formula, symmetry, system, method, remark, result, measured
ZnAlNO, "Pca21, orthorhombic", "arsenic replacing nitrogen (AsN), substitution level 1/8", B1WC, -, calculated largest gap near EF 2.534 eV; calculated electronic gap between occupied and empty levels 2.534 eV, -
Pt5Ni4, -, "slab model of the (001) surface, slab thickness ca. 8 Å, Miller indices {210} in the underlying cubic lattice, Cu substitution at the outermost Ni positions", PBEsol+DMFT, -, largest screened d-shell local moment in the paramagnetic phase 0.362 μ_B; largest instantaneous d-shell magnetic moment 1.043 μ_B; m*/m_band 1.328, -
Ag5Al3, "R3m, rhombohedral", -, WC, doubtful, electronic density of states near the Fermi level (within about 0.4 eV) 0.281 states/eV per atom, -
Zn2SnSe4, I-42m, -, r²SCAN0, -, calculated largest gap near EF 3.027 eV; calculated electronic gap between occupied and empty levels 3.027 eV, -
AgInS2, "R3m, rhombohedral", "neutral native silver interstitial (Ag_i), 28-atom supercell, referenced to the pure elements", LDA, doubtful: it includes the strain energy of another functional's geometry, E_form 0.10 eV, -
Ga2AlBAs4, Cm, "(010) surface, 7.7 Å film", HISS, -, EA 4.07 eV, -
Sn4Ge6SiC, "Cm, monoclinic", -, r²SCAN+rVV10, doubtful: it includes the strain energy of another functional's geometry, ΔEf 0.25 eV/atom, -
LaYO3, "R-3, rhombohedral", -, MACE-MPA-0 (machine-learned potential), -, single-crystal elastic constant C44 45.91 GPa; νH 0.321; vL (polycrystal) 5.663 km/s; S-wave velocity of the polycrystalline material 2.906 km/s; Debye temperature ΘD from the average sound velocity 381.8 K, -
Na3AsS4, "Pmn21, orthorhombic", -, LDA, doubtful: it includes the strain energy of another functional's geometry, ΔEf -0.76 eV/atom, -
L12 FePd3, -, -, r2SCAN, -, electronic density of states near the Fermi level (within about 0.2 eV) 0.545 states/eV per atom; spin polarization P close to the Fermi level -49.16 %; maximum atom-resolved spin moment 3.579 μ_B, "ordered moment 2.72 μB (Cu3Au type, for Fe, ordered state)"
Mn3FeSe4F4, "P3m1, trigonal", -, TM, -, magnetic moment 1.20 Bohr magnetons per atom, -
TiTaSi(100) surface, "P4/nmm, tetragonal", 10.7 Å slab, LDA, -, workfunction 3.83 eV, -
La6Sc3Pd2Ir10Sb9, "P2, monoclinic", well-separated dopants, r2SCAN, doubtful, E_int of the pair (< 0 for attraction) 0.273 eV, -
PdIn2, I4/mcm, "neutral In vacancy, 24-atom cell", r2SCAN, -, electronic density of states near the Fermi level (within about 0.4 eV) 0.385 states/eV per atom, -
MgCd2S2Se, "Cm, monoclinic", "neutral sulfur vacancy defect (VS) (site 4 of 4), 36-atom supercell, referenced to the pure elements", r²SCAN+D3(BJ), doubtful: it includes the strain energy of another functional's geometry, E_form 3.80 eV, -
La3Ga4Cl, "I4/mcm, tetragonal", "germanium replacing gallium (GeGa), substitution level 1/16", HSE06, -, electronic density of states near the Fermi level (within about 0.4 eV) 0.289 states/eV per atom, -